{"formula": "In4GaPAs4 (010)", "sg": "Cm", "case": "8.4 Å film", "xc": "DFT-PBEsol", "E_surf [J/m2]": 0.57}
{"formula": "IrGaAl4 intermetallic", "sg": "I41/amd", "case": "(010) surface, 10.5 Å film", "xc": "DFT-r2SCAN", "E_surf [J/m2]": 1.43}
{"formula": "In2PSb", "sg": "P21/m", "case": "(010) surface, 11.0 Å film", "xc": "DFT (LDA)", "mean density of states in a window of roughly ±0.2 eV centred on EF [states/eV per atom]": 0.428}
{"formula": "SnGe5 (tin germanide)", "sg": "Cm", "case": "As-on-Sn substitution, 1 in 6", "xc": "DFT-HSE06", "remark": "doubtful: it includes the strain energy of another functional's geometry", "substitution energy [eV]": 0.64}
{"formula": "Ga6P5As", "sg": "P31m", "xc": "PBEsol+D3(BJ)", "calculated E_gap [eV]": 1.17}
{"formula": "Ag2CuSnSe4 (silver copper tin selenide)", "sg": "I-4", "case": "neutral missing Sn atom, 32-atom cell", "xc": "DFT (LDA)", "mean density of states in a window of roughly ±0.4 eV centred on EF [states/eV per atom]": 0.659}
{"formula": "HfZr4C5 (hafnium zirconium carbide)", "sg": "C2/m", "xc": "DFT-HSE06", "mean density of states in a window of roughly ±0.4 eV centred on EF [states/eV per atom]": 0.107}
{"formula": "NiAg2Cu4", "sg": "I4mm", "case": "(100) surface, 4.1 Å film", "xc": "DFT-r2SCAN", "magnetic moment per atom [μ_B/atom]": 0.10}
{"formula": "TiCu2Al", "sg": "Fm-3m", "case": "Li substituting for Al, 1 in 8", "xc": "DFT-HSE06", "mean density of states in a window of roughly ±0.4 eV centred on EF [states/eV per atom]": 0.291}
{"formula": "SrHfIr2Al intermetallic", "sg": "I-4m2", "case": "neutral missing Sr atom, 25-atom cell, from the pure elements", "xc": "DFT-PBEsol", "defect formation energy [eV]": 3.50}
{"formula": "NaLiTa2S4 (sodium lithium tantalum sulfide)", "sg": "P-3m1", "case": "neutral Ta on the Na site, 72-atom cell", "xc": "SCAN", "calculated maximum gap around the Fermi energy [eV]": 0.274, "calculated occupied-unoccupied gap [eV]": 0.274}
{"formula": "Ga8As3Sb5", "sg": "P1", "case": "Bi-on-Sb substitution (site 5 of 5), 1 in 10", "xc": "r²SCAN+SOC", "mean density of states in a window of roughly ±0.4 eV centred on EF [states/eV per atom]": 0.033}
{"formula": "Ta3MoN4 (tantalum molybdenum nitride)", "sg": "P2/m", "case": "(110) surface, 5.0 Å film", "xc": "MACE-MPA-0 (machine-learned potential)", "E_surf [J/m2]": 1.97}
{"formula": "LaScO3 (lanthanum scandium oxide)", "sg": "P-6m2", "case": "(11-20) surface, 17.8 Å film", "xc": "TPSS", "EA [eV]": 3.93}
{"formula": "Ca2NiCuSn4", "sg": "Amm2", "case": "(110) surface, 7.8 Å film", "xc": "r²SCAN+rVV10", "calculated E_gap [eV]": 0.00}
{"formula": "PdAu3Cu2Sn8", "sg": "Pm", "xc": "DFT-HSE06", "mean density of states in a window of roughly ±0.4 eV centred on EF [states/eV per atom]": 0.321, "formation energy referenced to the R-3m phases of Pd2CuSn4 and Au2CuSn4 [meV per atom]": -2.413}
{"formula": "Zr2IrNi3Si4 (zirconium iridium nickel silicide)", "sg": "P-4m2", "xc": "r²SCAN+SOC", "mean density of states in a window of roughly ±0.4 eV centred on EF [states/eV per atom]": 0.381}
{"formula": "IrPtSn4 intermetallic", "sg": "P4/mmm", "case": "(101) surface, 3.7 Å film", "xc": "BLYP", "remark": "doubtful: it includes the strain energy of another functional's geometry", "E_surf [J/m2]": 0.41}
{"formula": "CaZrP (calcium zirconium phosphide)", "sg": "P4/nmm", "case": "(100) surface, 10.3 Å film", "xc": "DFT-r2SCAN", "workfunction [eV]": 3.45}
{"formula": "TlAu3O6 (thallium gold oxide)", "sg": "C2/m", "case": "isolated sheet, 1 layer", "xc": "DFT (LDA)", "ionization potential [eV]": 6.73}
{"formula": "SrPd2GaSi (strontium palladium gallium silicide)", "sg": "P4/nmm", "xc": "PET-MAD-S 1.6 (machine-learned potential)", "elastic stiffness constant C44 [GPa]": 37.85, "Voigt-Reuss-Hill Poisson ratio ν_VRH": 0.353, "polycrystalline longitudinal sound velocity [km s⁻¹]": 4.426, "polycrystalline transverse sound velocity [km s⁻¹]": 2.108, "ΘD (elastic) [K]": 263.7}
{"formula": "Sr4P2ClBr", "sg": "P2/m", "case": "neutral P vacancy (site 1 of 2), 32-atom cell", "xc": "DFT-r2SCAN", "calculated maximum gap around the Fermi energy [eV]": 0.736, "calculated occupied-unoccupied gap [eV]": 0.000}
{"formula": "MgIn3Sn2", "case": "(010) film, about 14 Å thick (on the ordered crystal's own axes), with Sb for the outermost Sn", "xc": "DFT-HSE06", "calculated E_gap [eV]": 0.00}
{"formula": "fcc NpH2", "xc": "DFT-PBEsol", "remark": "not the ground state", "magnetic moment per atom [μ_B/atom]": 1.28}